[SCAN+rVV10] MgLa2CBi (P4/mmm, #123), neutral carbon-on-bismuth antisite defect (C_Bi), 40-atom supercell, elemental reference states (remark: doubtful: it includes the strain energy of another functional's geometry): formation energy = 4.97 eV
[hybrid DFT (HSE06)] HfZr5N3 (Cmmm, #65), neutral zirconium vacancy (V_Zr) (site 2 of 4), 36-atom supercell, elemental reference states (remark: doubtful: it includes the strain energy of another functional's geometry): formation energy = 4.42 eV
[DFT (r2SCAN)] MoCo3Si4 (R3, #146), neutral molybdenum-on-silicon antisite defect (Mo_Si) (next to 6 Co, 1 Mo and 6 Si), 32-atom supercell, elemental reference states: formation energy = 1.70 eV
[TM] RuNi4Al5 (P4/m), neutral Ru-on-Ni antisite, 30-atom cell, from the pure elements (remark: doubtful: it includes the strain energy of another functional's geometry): formation energy = -0.12 eV
[hybrid DFT (HSE06)] V6PtGa (Pm-3, #200), neutral platinum vacancy (Vac_Pt), 32-atom supercell, elemental reference states (remark: doubtful: it includes the strain energy of another functional's geometry): formation energy = 5.97 eV
[vdW-DF-cx] LaZnSi (P63/mmc, #194), neutral lanthanum vacancy (V_La) (site 2 of 2), 36-atom supercell, elemental reference states (remark: doubtful: it includes the strain energy of another functional's geometry): formation energy = 4.57 eV
[DFT (PBEsol)] ZrNb5N6 (P-6m2, #187), neutral zirconium vacancy (V_Zr), 48-atom supercell, elemental reference states: formation energy = 2.39 eV
[DFT (r2SCAN)] ScHf2B6 (P-31m), neutral Sc-on-Hf antisite, 27-atom cell, from the pure elements: formation energy = 0.68 eV
[DFT (r2SCAN)] TiCo4Al5 (P4/mmm, #123), neutral titanium vacancy (V_Ti), 40-atom supercell, elemental reference states (remark: doubtful: it includes the strain energy of another functional's geometry): formation energy = 2.26 eV
[MS1] Ge10SiC (Cm, #8), neutral germanium self-interstitial (Ge_i), 36-atom supercell, elemental reference states (remark: doubtful: it includes the strain energy of another functional's geometry): formation energy = 0.77 eV
[hybrid DFT (HSE06)] Sc3In2AlN6 (P-3m1, #164), neutral aluminum-on-scandium antisite defect (Al_Sc) (site 1 of 2), 36-atom supercell, elemental reference states (remark: doubtful: it includes the strain energy of another functional's geometry): formation energy = 2.23 eV
[DFT (PBEsol)] Ga8N7P (Cm, #8), neutral nitrogen vacancy (V_N) (site 3 of 5), 32-atom supercell, elemental reference states: formation energy = 3.02 eV